| compound | space group | system | method | remark | result |
|---|---|---|---|---|---|
| TiTa2Sb | P42/mmc | - | DFT (PBEsol) | - | heat of formation -0.22 eV atom⁻¹ |
| ordered Zr1.5Ti1.5Te2 | Amm2 | - | r2SCAN+D3(BJ) | - | heat of formation -0.71 eV atom⁻¹ |
| RbSrCO3F | P-6m2 | +2% biaxial strain in the (10-10) plane | M06-SX | - | calculated Eg 6.09 eV |
| SnGe4C | I-4m2 | - | PBEsol+SOC | doubtful: the average over energy may be far from the value at the Fermi level itself, and can even change the other way | D(E) averaged from about 0.2 eV below to about 0.2 eV above EF 0.207 states/eV per atom |